Simulation summary

* monoclinic hafnium dioxide (space group P2₁/c), pair made of niobium substituting for hafnium and tin substituting for hafnium, ground-state structure at each charge state q: r²SCAN (remark: not checked against measurements) relaxation volume in charge state -2 with the Fermi level at the valence band maximum 14.0 Å³, relaxation volume at charge -2, Fermi level at the bottom of the conduction band 12.2 Å³
* amorphous oxide of Ga and Zn in the atomic ratio 2:1, O atom (bonded to 2 Ga and 1 Zn; 3.64 Å from the defect) at an O vacancy holding one H (charge +1; as H on metal; the missing O was bonded to 2 Ga and 1 Zn; nearest metals Ga at 1.7 Å, Zn at 1.8 Å, Ga at 3.0 Å, Zn at 3.3 Å and Ga at 3.5 Å): HSE06 on r2SCAN geometries (remark: such values missed their lab check; a learned potential made the glass) ¹⁷O NMR quadrupolar coupling parameter C_Q 5.78 MHz
* clean Si(111) 2×2 surface with Si adatoms, reaction B(CH3)3(g) → B(CH3)2* + CH3* (dissociative adsorption; B(CH3)2 goes to the Si rest atom and CH3 to the Si adatom) at an adatom and the nearest rest atom (bare Si and bare Si), surface cell area 1.54 nm²: r2SCAN+rVV10 bond distance of the new B-Si bond in the product state 2.05 Å, bond distance of the new C-Si bond in the product state 1.88 Å
* hydrogenated amorphous silicon carbide (SiC:H) with 42% H (modelled as Si40C44H60), reaction Si-H + H2S → Si-SH + H2 of one molecule with one Si-H bond, at one 1.48 Å bond picked as typical, with the attacked Si bonded to 1 H, 1 C and 2 Si, and the leaving H to 1 Si: r2SCAN on r2SCAN+rVV10 geometries (remark: barely checked against measurements; the glass is a bond-switching model; probably about 0.2 eV too low, to judge by coupled cluster on molecules) relative TS energy ΔETS (w.r.t. the gas-phase reactant and guest-free glass) 2.91 eV, Ea (from the molecule's lowest state next to the bond) 2.43 eV
* (101) face of alpha-cristobalite SiO₂ carrying 4.9 hydroxyls per square nanometre as single silanols, N atom (in C12H31GaN3; bonded to 2 C and Ga; accepting an H bond from O) of reacted Ga(NEt2)3 (turned into C12H31GaN3 (with H from the slab, on O)), coverage = 0.61/nm2: r2SCAN ΔSCF on r2SCAN+rVV10 geometries (remark: its lab check passed, but had no case like this; other products may be lower) N 1s binding energy (referenced to the vacuum level of the adsorbate-free surface, calibrated to one measured line) 403.66 eV
* gas-phase dissociative ionization e⁻ + MgCpCl → MgCl⁺ + Cp + 2 e⁻: CCSD(T)//ωB97X-D3(BJ) (remark: not checked against measurements) 0 K thermochemical threshold energy 11.36 eV
* interstitial O near the interface of amorphous SiO2 on amorphous InGaZnO4 (model 2), 1.1 Å into the amorphous SiO2 from interface 2, bonded to 1 In + 1 O at charge +1, bonded to 3 In at charge -2: HSE06 (remark: one site in one model; the defect moves or rebonds away from this site; its depth differs with its charge; this method missed its lab check; includes rebonding) E − EV of amorphous InGaZnO₄ for the vertical +1 → 0 transition 3.01 eV, E(q = 0, geometry of q = +1) − E(q = 0, relaxed geometry) 1.78 eV, configuration coordinate displacement ΔQ for the +1/0 transition 15.1 amu^½ Å
* the reactant complex of the gas-phase protolysis VCl4 + (CH3)3CNH2 → V((CH3)3CNH)Cl3 + HCl, doublet: PW6B95-D3(BJ)//ωB97X-D3(BJ) (remark: not checked against measurements) enthalpy at 298 K with respect to the infinitely separated reactants -69.9 kJ mol⁻¹
* amorphous oxide of In and Ga in the atomic ratio 1:2, O atom (neighbours Ga at 1.84 Å (which has 5 O), Ga at 1.85 Å (4 O), In at 2.15 Å (6 O)), quenched structure 7, no defects, broadening of 1 eV, energy axis shifted so the ZnO peak matches experiment: r2SCAN with a full core hole (remark: not checked against measurements; a learned potential made the glass) X-ray absorption cross-section σ at O K-edge peak 1 of 3 1.27 Mb, O K-edge XANES peak height (absolute cross section, 2nd of 3 peaks) 0.79 Mb, maximum cross-section of the 3rd of 3 peaks in the O K-edge absorption spectrum 0.61 Mb
* Zn at the Ga site near the GaN(0001) interface with Al₂O₃ on top, interface 1 (Al₂O₃ on Ga-polar GaN(0001)), 3.4 Å into the GaN: HSE06 (remark: one site in one model; this method missed its lab check) thermodynamic charge transition level ε(0/-1) referenced to the GaN valence band maximum 0.35 eV
* cubic ordered Mg₀.₁₂₅Zn₀.₈₇₅Se (space group F4̄3m), lithium substituting for zinc, chemically ordered alloy, 4b site, 4 Se neighbors, mean bond length 2.47 Å: HSE06 (remark: a charge may not be stable; not checked against measurements) upper limit of the stable charge-state range 1 e
* SiO₂ on the {0001} faces of 4H-SiC, added N atom (bonded to 3 Si at 1.78 to 1.97 Å; 0.3 Å into the amorphous SiO2 from the interface at the Si face (0001) of 4H-SiC) at a C dangling bond (backed by three Si, a C adatom over a second-layer C) with N in place of the C (charge -1; spin moment 1 μB; 0.3 Å into the amorphous SiO2 from the interface at the Si face (0001) of 4H-SiC) in a stack: PBEsol ΔSCF on HSE06 geometries (remark: atoms' shifts narrowly missed their lab check; one small model of the interface; the mean of any spin-split line; its carriers may lie in a trap of the stack's own; atoms move off their sites) N 1s core-electron binding energy (CEBE) from the 4H-SiC VBM, with one-line calibration to experiment 394.70 eV